compound  space group  method  magnetization M [μB per atom]
SrY<sub>3</sub>Si<sub>4</sub>  Pmmn  r2SCAN+rVV10  0.0
Nb4Mo3Ge  Im-3m  r²SCAN  0.0
Pb<sub>3</sub>O<sub>4</sub>  P2<sub>1</sub>/c  r²SCAN  0.0
Ti<sub>2</sub>AgCd  P4mm  r²SCAN  0.0
Li<sub>11</sub>Mg<sub>2</sub>Ga<sub>5</sub>Al<sub>6</sub>O<sub>24</sub>  C2/m  r2SCAN0  0.0
TaW<sub>2</sub>Mo<sub>2</sub>  I4/mmm  r²SCAN  0.0
Li5GaAs2S  I-4m2  r2SCAN+rVV10  0.0
KAlSe2  I4/mcm  HSE  0.0
Ba<sub>4</sub>Mn<sub>4</sub>SbO<sub>3</sub>(PO<sub>4</sub>)(P<sub>2</sub>O<sub>7</sub>)<sub>3</sub>  P1  r2SCAN+U  0.0
Mg<sub>2</sub>ZnS<sub>3</sub>  Cc  r2SCAN+rVV10  0.0
InGeO<sub>3</sub>  P-31m  r²SCAN  0.0
RbNbTeO6  Ima2  r²SCAN  0.0